Computed values

[PBEsol] cubic double perovskite barium zinc tungstate, neutral Zn-on-Ba antisite defect, pure-element reservoirs, 30-atom supercell: defect formation energy = 5.59 eV
[AM05] intermetallic Mg6ZnGa (Amm2, no. 38), neutral Mg-site vacancy (site 2 of 4), pure-element reservoirs, 32-atom supercell (remark: doubtful: it includes the strain energy of another functional's geometry): defect formation energy = 0.61 eV
[optB86b-vdW] Pb2MgS2Se (I4/mmm, no. 139), neutral Pb interstitial, pure-element reservoirs, 30-atom supercell (remark: doubtful: it includes the strain energy of another functional's geometry): defect formation energy = 2.34 eV
[HSE06] strontium magnesium rhodium germanide (Sr2MgRh4Ge3) (P-4m2, no. 115), neutral Ge-on-Rh antisite defect (site 2 of 3), pure-element reservoirs, 30-atom supercell (remark: doubtful: it includes the strain energy of another functional's geometry): defect formation energy = 2.39 eV
[BEEF-vdW] indium gallium aluminum nitride (In2GaAl2N5) (I-4m2, no. 119), neutral Al-on-In antisite defect, pure-element reservoirs, 50-atom supercell (remark: doubtful: it includes the strain energy of another functional's geometry): defect formation energy = -3.50 eV
[MACE-MPA-0 (machine-learned potential)] intermetallic W2AgCuAl8 (P312, no. 149), neutral Al-site vacancy (next to 1 Ag, 8 Al, 1 Cu and 2 W), pure-element reservoirs, 36-atom supercell: defect formation energy = 1.49 eV
[r²SCAN+SOC] hafnium zirconium tantalum nitride (HfZr2TaN4) (P-6m2, no. 187), neutral Zr-on-Hf antisite defect, pure-element reservoirs, 32-atom supercell (remark: doubtful: it includes the strain energy of another functional's geometry): defect formation energy = -0.03 eV
[MS-B86bl] Mg3Pd2Ag3 (P-62m), neutral H interstitial, 24-atom cell, from the pure elements (remark: doubtful: it includes the strain energy of another functional's geometry): defect formation energy = 0.34 eV